DFT results

Q: What does HISS give for the (10-11) Li<sub>2</sub>CaAg<sub>2</sub>As<sub>2</sub> surface [R-3m] (thickness t = 7.5 Å)?
A: The valence band maximum below the vacuum level is 3.80 eV.

Task: estimate the HSE06 result for titanium at the niobium position (Ti<sub>Nb</sub>) in Ba<sub>3</sub>FeNb<sub>2</sub>O<sub>9</sub> [P-3m1] (1 out of 6).
Answer: N(E) within ~0.4 eV of E<sub>F</sub> 0.080 states/eV per atom, spin polarisation in the vicinity of the Fermi level -100 %, total magnetic moment per cell 13 μ_B and largest local magnetic moment (spin contribution) 3.869 μ_B

Q: What does rVV10 give for an isolated sheet of MgI<sub>2</sub> [R-3m] (2L)?
A: The valence band maximum below the vacuum level is 6.47 eV.

Task: estimate the HSE06 result for Ba<sub>3</sub>Mg<sub>3</sub>In<sub>2</sub>Ge [P-62m].
Answer: calculated VBM–CBM gap 0.00 eV